{"formula": "near-interface In vacancy at Al2O3 on In-terminated InP(001)", "case": "9.4 Å into the InP from interface 2, the lower cation-terminated (001) face of InP against Al2O3, at a site bonded to 4 P", "xc": "HSE06", "remark": "one site in one model; a metastable level; the defect moves or rebonds away from this site; this method missed its lab check; includes rebonding", "vertical level above valence band of InP (charge 0 to -1) [eV]": 1.58, "relaxation energy after the vertical transition (charge 0 to -1) [eV]": 0.28, "vertical level above valence band of InP (charge -1 to 0) [eV]": 1.03, "relaxation energy after the vertical transition (charge -1 to 0) [eV]": 0.28, "mass-weighted displacement ΔQ between the charge states (0/-1) [amu^½ Å]": 5.0}